Simulation summary

| Compound | Symmetry | System | Theory | Result | experiment |
|---|---|---|---|---|---|
| HgMg4S5 | I-4 | - | vdW-DF2 | energy at which optical absorption first reaches 10 per micrometre 3.131 eV; reflectance (589 nm) 18.38 %; real part of the complex refractive index at 589 nm 2.501; absorption index k at 589 nm 0.000; real part of the complex refractive index at 193 nm 2.160; absorption index k at 193 nm 1.704 | - |
| MgCdSn2O4 | Pmm2 | - | sX-LDA | energy at which optical absorption first reaches 10 per micrometre 1.564 eV; reflectance (589 nm) 25.60 %; real part of the complex refractive index at 589 nm 2.580; absorption index k at 589 nm 1.026; real part of the complex refractive index at 193 nm 1.646; absorption index k at 193 nm 1.207 | - |
| LiNbO3-type ZnGeO$_{3}$ | R3c | -2.4% (11$\bar{2}$0) biaxial strain | DD-RSH-CAM | energy at which optical absorption first reaches 10 per micrometre 6.537 eV; reflectance (589 nm) 8.991 %; real part of the complex refractive index at 589 nm 1.857; absorption index k at 589 nm 0.000; real part of the complex refractive index at 193 nm 2.169; absorption index k at 193 nm 0.120 | - |
| Cu4InGaAl2S8 | Amm2 | - | r2SCAN meta-GGA | energy at which optical absorption first reaches 10 per micrometre 2.779 eV; reflectance (589 nm) 23.54 %; real part of the complex refractive index at 589 nm 2.868; absorption index k at 589 nm 0.208; real part of the complex refractive index at 193 nm 2.365; absorption index k at 193 nm 1.529 | - |
| Cu$_{3}$La$_{3}$Sb$_{4}$ | I$\bar{4}$3d | -0.75% (110) biaxial strain | HSE06 hybrid DFT | energy at which optical absorption first reaches 10 per micrometre 1.393 eV; reflectance (589 nm) 52.93 %; real part of the complex refractive index at 589 nm 4.486; absorption index k at 589 nm 2.833; real part of the complex refractive index at 193 nm 1.217; absorption index k at 193 nm 2.287 | - |
| HgPb$_{4}$SeTe$_{4}$ | I4/mmm | - | HSE06 hybrid DFT | energy at which optical absorption first reaches 10 per micrometre 1.550 eV; reflectance (589 nm) 55.84 %; absorption index k at 589 nm 2.438; real part of the complex refractive index at 193 nm 0.983; absorption index k at 193 nm 1.470 | - |
| CaGeC$_{2}$O$_{6}$ | R$\bar{3}$ | in the CaSnC$_{2}$O$_{6}$ lattice | PBE0-1/3 | energy at which optical absorption first reaches 10 per micrometre 6.599 eV; reflectance (589 nm) 7.146 %; real part of the complex refractive index at 589 nm 1.730; absorption index k at 589 nm 0.000; real part of the complex refractive index at 193 nm 2.316; absorption index k at 193 nm 0.005 | - |
| HfCdN$_{2}$ | I4$_{1}$/amd | - | DFT (PBEsol) | energy at which optical absorption first reaches 10 per micrometre 2.662 eV; reflectance (589 nm) 31.81 %; real part of the complex refractive index at 589 nm 3.578; absorption index k at 589 nm 0.172; real part of the complex refractive index at 193 nm 2.643; absorption index k at 193 nm 1.649 | - |
| ZnCa$_{3}$O$_{4}$ | Amm2 | - | DD-r2SCANH | energy at which optical absorption first reaches 10 per micrometre 5.850 eV; reflectance (589 nm) 6.691 %; real part of the complex refractive index at 589 nm 1.698; absorption index k at 589 nm 0.000; real part of the complex refractive index at 193 nm 2.003; absorption index k at 193 nm 0.297 | - |
| beta-MoSi$_{2}$ | - | - | TPSS | energy at which optical absorption first reaches 10 per micrometre 1.228 eV; reflectance (589 nm) 55.48 %; real part of the complex refractive index at 589 nm 5.112; absorption index k at 589 nm 2.928; real part of the complex refractive index at 193 nm 2.147; absorption index k at 193 nm 3.667 | MoSi2 (C11b, I4/mmm): refractive index 2.991 (single crystal, at 400 nm, along c, ellipsometry) |
| NaGaW2O8 | P-3m1 | - | HSE06 hybrid DFT | energy at which optical absorption first reaches 10 per micrometre 6.495 eV; reflectance (589 nm) 8.255 %; real part of the complex refractive index at 589 nm 1.806; absorption index k at 589 nm 0.000; real part of the complex refractive index at 193 nm 2.635; absorption index k at 193 nm 0.050 | - |
| AgSbS$_{2}$ | Pnma | - | rev-vdW-DF2 | energy at which optical absorption first reaches 10 per micrometre 1.656 eV; reflectance (589 nm) 44.67 %; real part of the complex refractive index at 589 nm 4.551; absorption index k at 589 nm 1.446; real part of the complex refractive index at 193 nm 1.528; absorption index k at 193 nm 1.735 | - |
| BaNiCl6 | R-3m | at 1 GPa | HSE06 hybrid DFT | energy at which optical absorption first reaches 10 per micrometre 1.623 eV; reflectance (589 nm) 36.65 %; real part of the complex refractive index at 589 nm 3.235; absorption index k at 589 nm 1.578; real part of the complex refractive index at 193 nm 1.426; absorption index k at 193 nm 0.019 | - |
| CoGaO3 | P63/mmc | - | r2SCAN meta-GGA | energy at which optical absorption first reaches 10 per micrometre 2.041 eV; reflectance (589 nm) 29.37 %; real part of the complex refractive index at 589 nm 3.216; absorption index k at 589 nm 0.664; real part of the complex refractive index at 193 nm 1.334; absorption index k at 193 nm 1.151 | - |
| GaSe | Pnnm | - | MN12-SX | energy at which optical absorption first reaches 10 per micrometre 2.587 eV; reflectance (589 nm) 33.99 %; real part of the complex refractive index at 589 nm 3.796; absorption index k at 589 nm 0.000; real part of the complex refractive index at 193 nm 1.748; absorption index k at 193 nm 2.535 | GaSe (phase not stated): refractive index 2.6 (mid-infrared) |
| Sb2S3 | R-3c | - | HSEsol | energy at which optical absorption first reaches 10 per micrometre 2.499 eV; reflectance (589 nm) 31.90 %; real part of the complex refractive index at 589 nm 3.596; absorption index k at 589 nm 0.023; real part of the complex refractive index at 193 nm 1.383; absorption index k at 193 nm 2.386 | Sb2S3 (amorphous): refractive index 3.148 (at 633 nm, ellipsometry) |
| C$_{6}$H$_{12}$N$_{2}$S$_{4}$ | P$\bar{1}$ | - | MN15 | energy at which optical absorption first reaches 10 per micrometre 3.556 eV; reflectance (589 nm) 12.21 %; real part of the complex refractive index at 589 nm 2.074; absorption index k at 589 nm 0.000; real part of the complex refractive index at 193 nm 1.452; absorption index k at 193 nm 0.485 | - |
| HfSi$_{3}$C$_{4}$ | P$\bar{4}$3m | Imm2-type order, 50% pairs of dissimilar atoms | evGW0@r2SCAN | energy at which optical absorption first reaches 10 per micrometre 3.267 eV; reflectance (589 nm) 27.23 %; real part of the complex refractive index at 589 nm 3.182; absorption index k at 589 nm 0.000; real part of the complex refractive index at 193 nm 2.894; absorption index k at 193 nm 1.992 | - |
| 3R-AlAgO$_{2}$ | - | +1.5% uniaxial deformation along [11$\bar{2}$0] | DFT (PBEsol) | energy at which optical absorption first reaches 10 per micrometre 2.879 eV; reflectance (589 nm) 21.53 %; real part of the complex refractive index at 589 nm 2.732; absorption index k at 589 nm 0.000; real part of the complex refractive index at 193 nm 0.936; absorption index k at 193 nm 0.830 | - |
| Bi$_{2}$Ca$_{2}$Sr$_{2}$Se | I4/mmm | under 2 GPa | OFR2 | energy at which optical absorption first reaches 10 per micrometre 1.490 eV; reflectance (589 nm) 39.38 %; real part of the complex refractive index at 589 nm 3.902; absorption index k at 589 nm 1.310; real part of the complex refractive index at 193 nm 0.917; absorption index k at 193 nm 1.423 | - |
| Zn$_{2}$BaAs$_{2}$ | P$\bar{3}$m1 | +1% (0001) biaxial strain | r2SCAN meta-GGA | energy at which optical absorption first reaches 10 per micrometre 1.724 eV; reflectance (589 nm) 41.00 %; real part of the complex refractive index at 589 nm 4.079; absorption index k at 589 nm 1.364; real part of the complex refractive index at 193 nm 1.203; absorption index k at 193 nm 2.337 | - |
| Cs4NaLiB2P4 | Cm | - | DD-RSH-CAM | energy at which optical absorption first reaches 10 per micrometre 3.276 eV; reflectance (589 nm) 15.81 %; real part of the complex refractive index at 589 nm 2.320; absorption index k at 589 nm 0.000; real part of the complex refractive index at 193 nm 1.570; absorption index k at 193 nm 1.140 | - |
| Pt$_{3}$MnO$_{8}$ | R$\bar{3}$m | - | ωB97X | energy at which optical absorption first reaches 10 per micrometre 8.624 eV; reflectance (589 nm) 12.54 %; real part of the complex refractive index at 589 nm 2.097; absorption index k at 589 nm 0.000; real part of the complex refractive index at 193 nm 2.339; absorption index k at 193 nm 0.000 | - |
| In$_{2}$Ca$_{3}$O$_{6}$ | I4/mmm | - | r2SCAN+rVV10 | energy at which optical absorption first reaches 10 per micrometre 4.290 eV; reflectance (589 nm) 12.15 %; real part of the complex refractive index at 589 nm 2.070; absorption index k at 589 nm 0.000; real part of the complex refractive index at 193 nm 2.394; absorption index k at 193 nm 0.877 | - |